With r²SCAN, we obtain for Ca3La2N4 (C2/m) a shear modulus of 30.4 GPa, a Young's modulus of 77.0 GPa, a Poisson ratio of 0.27, a density of 4.43 g/cm³, a hydrostatic bulk modulus of 48.0 GPa and a universal anisotropy index of 2.5.